{"compound": "monoclinic ordered Sc2Te0.5Se2.5", "space_group": "C2, no. 5", "system": "uniaxial strain ∥ [100]: +1.2%", "method": "HSE06 hybrid DFT", "remark": "doubtful", "mean electron mass [electron masses]": 1.08}
{"compound": "orthorhombic Cs3AgGe4", "space_group": "Pmmn, no. 59", "method": "DFT (PBEsol)", "mean electron mass [electron masses]": 0.76}
{"compound": "orthorhombic Pb2In2O5", "space_group": "Immm, no. 71", "method": "SOGGA", "mean electron mass [electron masses]": 0.89}
{"compound": "orthorhombic Ba3Ti2O7", "space_group": "Imm2, no. 44", "method": "rSCAN", "mean electron mass [electron masses]": 0.93}
{"compound": "trigonal Bi2SiN2O2", "space_group": "P-3m1, no. 164", "method": "DFT (PBEsol)", "mean electron mass [electron masses]": 0.58}
{"compound": "monoclinic ThZrTiO6", "space_group": "Cm, no. 8", "system": "uniaxial strain ∥ [100]: +0.8%", "method": "r2SCAN meta-GGA", "remark": "doubtful", "mean electron mass [electron masses]": 3.86}
{"compound": "rhombohedral Sr2AuO2I", "space_group": "R-3m, no. 166", "method": "DFT (PBEsol)", "mean electron mass [electron masses]": 0.59}
{"compound": "triclinic C12H12As2S2", "space_group": "P-1, no. 2", "system": "at 3 GPa", "method": "HSE12s", "mean electron mass [electron masses]": 0.87}
{"compound": "orthorhombic MgHg2Zn3Te6", "space_group": "Pmm2, no. 25", "system": "at 2 GPa", "method": "PBEsol+D3", "mean electron mass [electron masses]": 0.07}
{"compound": "orthorhombic YAl2GaN4", "space_group": "Cmmm, no. 65", "system": "constrained to the ScAl2GaN4 lattice", "method": "DFT (PBEsol)", "mean electron mass [electron masses]": 0.40}
{"compound": "C16H2Br2F10N4", "space_group": "P-1", "system": "at 2 GPa", "method": "HISS", "remark": "doubtful", "mean electron mass [electron masses]": 4.74}
{"compound": "guanajuatite (bismuth(III) selenide)", "system": "(001) biaxial strain, ε∥ = +1.5%, ε⊥ = 0", "experiment": "unstrained Bi2Se3 (trigonal, R-3m): electron mass 0.15 m_e (density-of-states)", "method": "DFT (PBEsol)", "mean electron mass [electron masses]": 0.27}
{"compound": "monoclinic Ag2CdSiSTe3", "space_group": "Cm, no. 8", "system": "Cm-ordered, unlike-pair fraction 50%", "method": "r2SCAN meta-GGA", "mean electron mass [electron masses]": 0.13}
{"compound": "Ta2SnO6", "space_group": "C2/c", "system": "-1.5% biaxial strain in the (010) plane", "method": "r2SCAN meta-GGA", "remark": "doubtful", "mean electron mass [electron masses]": 1.60}
{"compound": "triclinic C14H14Cl2ZnN2O", "space_group": "P-1, no. 2", "method": "PBEsol+D3(BJ)", "remark": "doubtful", "mean electron mass [electron masses]": 5.66}
{"compound": "tetragonal ordered Mg0.5Cd0.25Hg0.25Te", "space_group": "I-4, no. 82", "system": "(001) biaxial strain, ε∥ = +3%, ε⊥ = 0", "method": "GLLB-SC", "mean electron mass [electron masses]": 0.15}